## monoclinic Al$_4$Ga$_2$S$_9$ [Cc]
r²SCAN results
bulk modulus K: 37 GPa

## rhombohedral AlB$_6$O$_{18}$ScSr$_6$ [R-3]
r²SCAN results
bulk modulus K: 99 GPa

## monoclinic Cu$_3$HfO$_4$ [C2/m]
r²SCAN results
bulk modulus K: 92 GPa

## monoclinic GeHgK$_2$Te$_6$Zn$_2$ [C2/c]
r²SCAN results
bulk modulus K: 21 GPa

## pyrite-type FeSe$_2$
r²SCAN results
bulk modulus K: 124 GPa
measured: FeSe2 (marcasite, Pnnm): bulk modulus 114.1 GPa (single crystal, 298 K, third-order Birch-Murnaghan fit, K0' fixed at 4.6, single-crystal X-ray diffraction)

## HfSiTe [P4/nmm]
r2SCAN+rVV10 results
bulk modulus K: 54 GPa

## LiSr2ScB4O10 [P21/c]
r²SCAN results
bulk modulus K: 92 GPa

## cubic LiRu$_2$Si [Fm-3m]
r²SCAN results
bulk modulus K: 217 GPa

## rhombohedral Al$_2$MgSe$_4$ [R-3m]
r2SCAN+rVV10 results
bulk modulus K: 36 GPa

## cubic ordered Hf$_{0.25}$Ti$_{0.75}$N [Pm-3m]
r²SCAN results
bulk modulus K: 288 GPa

## cubic CRu$_3$Sc [Pm-3m]
r²SCAN results
bulk modulus K: 253 GPa

## monoclinic GaHg$_2$ITe$_3$ [P2$_1$]
r2SCAN+rVV10 results
bulk modulus K: 26 GPa